heavily tellurium-doped β-Ga₂O₃ (C2/m) with dopants occupying 4.17% of the gallium sites (1.6×10²¹ atoms/cm³), uncharged dopants in a regular array, each next to 6 oxygen atoms, r2SCAN lattice as before doping, mirror-only site symmetry, SOC ignored by TASK on r²SCAN geometries (remark: not checked against measurements; another form is close in energy, and other methods may prefer it) → mean energy of the second-lowest minority-spin Te p level in the conduction band (above the valence band edge) 6.68 eV, bottom of the second-lowest minority-spin Te p level in the conduction band (above the valence band edge) 6.24 eV, top of the second-lowest minority-spin Te p level in the conduction band (above the valence band edge) 7.27 eV, filling of the second-lowest minority-spin Te p level in the conduction band 0.0 %, share on Te of the second-lowest minority-spin Te p level in the conduction band 36 %